DFT results

At the r²SCAN ΔSCF on r²SCAN+rVV10 geometries level, a surface Hf atom (bonded to 6 O, and to N of the adsorbate; 1.5 Å below the adsorbate-free surface's top heavy atom) beside the adsorbed product of the step O-Ta(NtBu)(NEt2)2* + H2O → O-Ta(NtBu)(NEt2)(OH)* + HNEt2 (earlier: Ta(NtBu)(NEt2)3 binds at O-H and loses NEt2 as HNEt2) on hydroxylated m-HfO2(-111) with terminal and bridging OH coverages of 2.3 and 2.3 nm⁻² (adsorbate coverage of 0.76 per nm²) (remark: its lab check passed, but had no case like this; its calibration, in a metal, may not carry over; the product may have lower forms; less sure for a transition metal in a compound) shows a core-level Hf 4f7/2 binding energy (from the vacuum level of the adsorbate-free surface, calibrated to one measured line) of 21.23 eV.